{"formula": "triclinic As₇Cs₆RbS₁₅Si", "sg": "P1, triclinic", "xc": "r2SCAN+rVV10", "formation energy [eV per atom]": -0.79}
{"formula": "monoclinic GdI₄Na", "sg": "P2/m, monoclinic", "xc": "HSE06", "calculated least direct gap [eV]": 3.41}